Q: What does r²SCAN+rVV10 give for a gain peak (mostly the antisymmetric deformation of CH3 bonded to N) in the infrared difference spectrum (after less before, reacting groups only, field normal to the surface, 20 cm-1 line width) of the step O-HfCl3* + MeNH2 → O-HfCl2(NHMe)* + HCl (earlier: HfCl4 binds at O-H and loses Cl as HCl) on α-cristobalite SiO2(101) with 4.9 single silanols per nm² (1.6 nm² cell) (remark: such values missed their lab check in r2SCAN+rVV10; the product may have lower forms)?
A: The ν̃_harm is 1496 cm-1.

Q: What does rev-vdW-DF2 give for the band of the antisymmetric stretch of H bonded to Mo and Si (mixed with the symmetric stretch of H bonded to Mo and Si; 2 modes per cell) at the reacting site before the step SiH3* → SiH2* + H* (earlier: SiH4 dissociates at its bond to H) on clean Mo(110) (1.1 nm² supercell) (remark: such values missed their lab check in r2SCAN+rVV10)?
A: The intensity-weighted mean harmonic frequency is 1020 cm-1.

Task: estimate the r²SCAN+rVV10 result for the band of the skeletal bend at C bonded to O, Ru and two W (mixed with the symmetric Ru-C stretch of CH2 bonded to C and Ru; 2 modes per cell) at the reacting site after the step Ru(dmbd)(CO)3 → Ru(dmbd)(CO)2* + CO* (dmbd = 2,3-dimethylbutadiene) on clean W(110) (1.1 nm² supercell) (remark: such values missed their lab check in r2SCAN+rVV10; the product may have lower forms).
Answer: intensity-weighted mean harmonic frequency 375 cm-1 and harmonic wavenumber with deuterium substituted for hydrogen 367 cm-1

Q: What does rev-vdW-DF2 give for the band of the umbrella of CH3 bonded to Si (3 modes per cell) at the reacting site after the step SiMe3(NMe2) → SiMe3* + NMe2* on bare hexagonal La2O3(0001) (1.2 nm² cell) (remark: such values missed their lab check in r2SCAN+rVV10; the product may have lower forms)?
A: The intensity-weighted mean harmonic frequency is 1243 cm-1.

Task: estimate the r²SCAN result for Be incorporated on the Al sublattice (Be<sub>Al</sub>) in α-Al<sub>2</sub>O<sub>3</sub> in R-3c (charge 0, C1 but nearly C3 symmetry, local vibrational mode: the only one) (remark: its lab check passed, but had no case like this; a nearby empty level may soften the modes too much; may lie within the host's longitudinal optical band).
Answer: ν<sub>harm</sub> 899 cm-1 and harmonic frequency ω with an O atom 1.59 Å away from the defect's Be labeled as ¹⁸O instead of ¹⁶O 893 cm-1

Task: estimate the RPBE at r²SCAN's lattice result for the Mg–Si complex (Mg<sub>Si</sub>–Si<sub>C</sub>) in 4H-SiC in P6<sub>3</sub>mc (4H polytype, charge -1, C3v symmetry, local vibrational mode: the 2nd highest of 4, mostly of atoms other than the defect's Mg, 2-fold degenerate, in a phonon gap) (remark: its lab check passed, but had no case like this).
Answer: ν<sub>harm</sub> 698 cm-1

Q: What does PBEsol at r²SCAN's lattice give for the Ge–H complex (Ge<sub>Al</sub>–H<sub>i</sub>) in AlN (charge 0, Cs symmetry, local vibrational mode: the 3rd highest of 3)?
A: The ν<sub>harm</sub> is 1317 cm-1.

Task: estimate the r²SCAN+rVV10 result for a gain peak (mostly the Ir-H stretch of IrH bonded to 9 Ir) in the infrared difference spectrum (after less before, reacting groups only, field normal to the surface, 20 cm-1 line width) of the step Pt(MeCp)Me3 → C9H15Pt* + H* (Pt(MeCp)Me3 dissociates at a C-H bond of the ring's methyl) on (2×2)-O/Ir(111), 0.25 ML in fcc hollow sites (1.0 nm² supercell) (remark: such values missed their lab check in r2SCAN+rVV10; the product may have lower forms).
Answer: ν̃_harm 2188 cm-1

Task: estimate the r²SCAN+rVV10 result for the band of the Si-H stretch of SiH bonded to two Ge and Si (2 modes per cell) at the reacting site before the step H* + H* → H2(g) (at the two atoms of one dimer (Si-H and Si-H)) on otherwise clean Si0.25Ge0.75(001)-2×1 (2.5 nm² cell).
Answer: intensity-weighted mean harmonic frequency 2163 cm-1, Morse estimate of the anharmonic vibrational wave number 2082 cm-1 and harmonic wavenumber with deuterium substituted for hydrogen 1556 cm-1

Q: What does HSE06 at r²SCAN's lattice give for the Be–O complex (Be<sub>In</sub>–O<sub>P</sub>) in InP (charge 0, C3v symmetry, local vibrational mode: the highest of 8, 2-fold degenerate)?
A: The harmonic mode frequency ω (64-site supercell, Brillouin zone sampled at one point) is 561 cm-1.

Task: estimate the rev-vdW-DF2 result for the band of the rock of CH3 bonded to C (mixed with the rock of CH2 bonded to two C; rock of CH2 bonded to C and Si; one mode per cell) at the reacting site after the step Si-H* + Si(nPr)(OMe)3 → Si-Si(nPr)(OMe)2* + MeOH on dimerized Si(100) slab (2×1 reconstruction, one terminal H per dimer atom) (1.2 nm² supercell) (remark: the product may have lower forms).
Answer: ν̃_harm 773 cm-1

Task: estimate the r²SCAN result for Be on Ga's site next to Te on As's site in CuAu-I ordered InGaAs2 in P-4m2 (In and Ga in alternate (001) planes (the real alloy is mostly random), charge 0, Cs symmetry, local vibrational mode: the 3rd highest of 3).
Answer: ν<sub>harm</sub> 359 cm-1 and harmonic mode frequency ω (64-site supercell, Brillouin zone sampled at one point) 359 cm-1